According to PBEsol, cadmium(II) oxide (CdO) [No. 225] has a density of states within about 0.4 eV of the Fermi energy of 0.291 states/eV per atom.
At the HISS level, CaPdNi3B [P6/mmm] shows a density of states within about 0.4 eV of the Fermi energy of 0.248 states/eV per atom.
According to r2SCAN, Au12 Ge1 [No. 204] has a density of states within about 0.4 eV of the Fermi energy of 0.321 states/eV per atom.
At the r2SCAN+rVV10 level, Ga substituting for Al (site 2 of 3) in Pt2NiAl3 [R3m] (8.33% Ga) shows a density of states within about 0.4 eV of the Fermi energy of 0.471 states/eV per atom.